Calculated properties

harmonic transition-state theory on RPBE//rev-vdW-DF2 predicts that scission of surface-bound CHCHC(CCH)CHC into surface-bound CHCC(CH)CHC and CH on Ru(10-15) has a log10 of the rate constant of the forward reaction in s⁻¹ at 200 °C of 0.8, a log10 of the rate constant of the forward reaction in s⁻¹ at 300 °C of 3.0, a log10 of the rate constant of the forward reaction in s⁻¹ at 400 °C of 4.6 and a log10(k_rev/s⁻¹) at 300 °C, per site at unit coverages of 2.5.
harmonic transition-state theory on rev-vdW-DF2 predicts that the reaction Mo(CH2CHCHCH2)(CH2CHCHCH)* → Mo(CH2CHCHCH2)* + CH2CHCHCH* on Mo(110) (remark: this method missed its lab check on barriers) has a log10 of the rate constant of the forward reaction in s⁻¹ at 200 °C of 3.7, a log10 of the rate constant of the forward reaction in s⁻¹ at 300 °C of 5.2, a log10 of the rate constant of the forward reaction in s⁻¹ at 400 °C of 6.3 and a log10(k_rev/s⁻¹) at 300 °C, per site at unit coverages of 3.9.
harmonic transition-state theory on optB88-vdW//rev-vdW-DF2 predicts that AlH2I(a) → AlH2(a) + I(a) on IrAl(110)-Al/Ir (remark: the same calculation in rev-vdW-DF2 missed its lab check on barriers; a bond is so stretched that an adsorbate may be little more than its pieces; the barrier may be far too high, as the path may not begin at the reactant's lowest pose; the saddle is mainly another motion than the bond's breaking) has a log10 of the rate constant of the forward reaction in s⁻¹ at 200 °C of 6.3, a log10 of the rate constant of the forward reaction in s⁻¹ at 300 °C of 7.4, a log10 of the rate constant of the forward reaction in s⁻¹ at 400 °C of 8.1 and a log10(k_rev/s⁻¹) at 300 °C, per site at unit coverages of 7.3.
harmonic transition-state theory on optB88-vdW//rev-vdW-DF2 predicts that the reaction Al(hfac)(CH3)* → Al(CH3)* + hfac* on Rh(111) (hfac: hexafluoroacetylacetonate) (remark: the same calculation in rev-vdW-DF2 missed its lab check on barriers) has a log10 of the rate constant of the forward reaction in s⁻¹ at 200 °C of 0.1, a log10 of the rate constant of the forward reaction in s⁻¹ at 300 °C of 2.5, a log10 of the rate constant of the forward reaction in s⁻¹ at 400 °C of 4.2 and a log10(k_rev/s⁻¹) at 300 °C, per site at unit coverages of 11.9.
harmonic transition-state theory on rev-vdW-DF2 gives the reaction CCH2CH2CCCH2CHC* → CCH2CH2C* + CCH2CHC* on Ir(211) (remark: this method missed its lab check on barriers) a log10 of the rate constant of the forward reaction in s⁻¹ at 200 °C of -1.0, a log10 of the rate constant of the forward reaction in s⁻¹ at 300 °C of 1.4, a log10 of the rate constant of the forward reaction in s⁻¹ at 400 °C of 3.2 and a log10(k_rev/s⁻¹) at 300 °C, per site at unit coverages of -1.7.
harmonic transition-state theory on RPBE//rev-vdW-DF2 predicts that bond scission in CHCHCH* yielding CHCCH* + H* on hexagonal MoSi2(10-11) terminated by Si atoms has a log10 of the rate constant of the forward reaction in s⁻¹ at 200 °C of 2.8, a log10 of the rate constant of the forward reaction in s⁻¹ at 300 °C of 4.7, a log10 of the rate constant of the forward reaction in s⁻¹ at 400 °C of 6.0 and a log10(k_rev/s⁻¹) at 300 °C, per site at unit coverages of 4.7.